First-principles data

Within rev-vdW-DF2, Hf2ZrC2N (space group I4mm) is found to have an electronic density of states near the Fermi level (within about 0.2 eV) of 0.201 states/eV per atom.

rhombohedral Sb ((0001)-plane biaxial strain: +2%, cell clamped out of plane) was studied in optB88-vdW (remark: doubtful), where its electronic density of states near the Fermi level (within about 0.2 eV) equals 0.055 states/eV per atom.

Within DFT-PBEsol, C15 HfNi2 (space group Fd-3m) is found to have an electronic density of states near the Fermi level (within about 0.2 eV) of 0.651 states/eV per atom, a shear modulus (VRH average) of 90.46 GPa, a Young's modulus (Voigt–Reuss–Hill average) of 235.4 GPa, an elastic constant C$_{11}$ of 303.8 GPa, an elastic constant C$_{12}$ of 143.8 GPa and an elastic constant C$_{44}$ of 98.21 GPa.

Within DFT-PBEsol, hexagonal HfB$_2$ is found to have an electronic density of states near the Fermi level (within about 0.2 eV) of 0.099 states/eV per atom, a direction-averaged Drude plasma frequency of 4.666 eV, a bare in-plane plasma frequency ω$_p$,ab of 4.748 eV, a c-axis Drude plasma frequency of 4.498 eV, a direction-averaged resistivity scaling figure of merit (ρ$_{0λ}$) of 22.14 10⁻¹⁶ Ω m² and a ρλ figure of merit for basal-plane transport of 21.32 10⁻¹⁶ Ω m².

TiAl3-type TaGa$_3$ (constrained to the TaAl$_3$ lattice) was studied in DFT-PBE, where its electronic density of states near the Fermi level (within about 0.2 eV) equals 0.220 states/eV per atom.

Within DFT-PBEsol, tetragonal Ti$_2$VCN$_2$ (space group I4/mmm, No. 139) is found to have an electronic density of states near the Fermi level (within about 0.2 eV) of 0.398 states/eV per atom, a shear modulus (VRH average) of 206.8 GPa, a Young's modulus (Voigt–Reuss–Hill average) of 505.6 GPa, an elastic constant C$_{11}$ of 598.2 GPa, an elastic constant C$_{12}$ of 226.6 GPa and an elastic constant C$_{13}$ of 124.5 GPa.

Within DFT-PBE, RhCuAl (space group F-43m) is found to have an electronic density of states near the Fermi level (within about 0.2 eV) of 0.454 states/eV per atom and an average band velocity magnitude at E$_F$ of 5.748 10⁵ m/s.

tetragonal NiCu$_2$Zn (space group P4/mmm, No. 123) was studied in DFT-PBEsol, where its electronic density of states near the Fermi level (within about 0.2 eV) equals 0.276 states/eV per atom, its average band velocity magnitude at E$_F$ equals 6.653 10⁵ m/s, its shear modulus (VRH average) equals 72.61 GPa, its Young's modulus (Voigt–Reuss–Hill average) equals 190.5 GPa, its elastic constant C$_{11}$ equals 221.1 GPa and its elastic constant C$_{12}$ equals 145.8 GPa.

fluorite-type LuH$_2$ (space group Fm$\bar{3}$m, No. 225) was studied in DFT (LDA), where its electronic density of states near the Fermi level (within about 0.2 eV) equals 0.196 states/eV per atom and its average band velocity magnitude at E$_F$ equals 7.062 10⁵ m/s.

Within DFT-r2SCAN, orthorhombic Al$_2$Ti (space group Immm, No. 71) (constrained to the Al$_2$Cu lattice) is found to have an electronic density of states near the Fermi level (within about 0.2 eV) of 1.024 states/eV per atom and an average band velocity magnitude at E$_F$ of 3.037 10⁵ m/s.

tetragonal NbSiAs (space group P4/nmm, No. 129) (biaxially strained by +1% in the (001) plane) was studied in DFT-PBEsol, where its electronic density of states near the Fermi level (within about 0.2 eV) equals 0.240 states/eV per atom, its direction-averaged Drude plasma frequency equals 2.063 eV, its bare in-plane plasma frequency ω$_p$,ab equals 2.067 eV, its c-axis Drude plasma frequency equals 2.053 eV, its direction-averaged resistivity scaling figure of merit (ρ$_{0λ}$) equals 48.98 10⁻¹⁶ Ω m² and its ρλ figure of merit for basal-plane transport equals 48.26 10⁻¹⁶ Ω m².

hexagonal AlCu (space group P6$_3$/mmc, No. 194) (constrained to the SnCu lattice) was studied in DFT-PBEsol, where its electronic density of states near the Fermi level (within about 0.2 eV) equals 0.503 states/eV per atom and its average band velocity magnitude at E$_F$ equals 9.149 10⁵ m/s.